baddeleyite-type HfO2, Si_Hf–C_O, charge +3, spin 1/2, on the O site with 3 Hf at a mean 2.08 Å, about C1 symmetry, nucleus: O with 1 Si at 1.75 Å and 3 Hf at 2.20 to 2.42 Å, 2.62 Å from the atom with the most spin; DFT-HSE06; p-orbital spin population in the atom's PAW sphere: 0.012 electrons
low quartz (SiO2), O_i–Zr_Si, charge +2, spin 1, about C1 symmetry, nucleus: O with 1 Si at 1.62 Å and 1 Zr at 1.94 Å, 2.62 Å from the atom with the most spin; DFT-HSE06; p-orbital spin population in the atom's PAW sphere: 0.021 electrons